When Fd-3m TiW(111) [bcc (111)] on Pnma Sn2S3(001) is calculated with r²SCAN+rVV10 with HSE06 band edges (remark: this method failed a lab check: a barrier's change between two metals on one substrate), the n-SBH is 0.844 eV and the p-SBH is 0.380 eV.